First-principles data

formula  space group  functional  mean electron effective mass [electron masses]
ZrGeHf₄O₁₂  I222  r²SCAN  0.61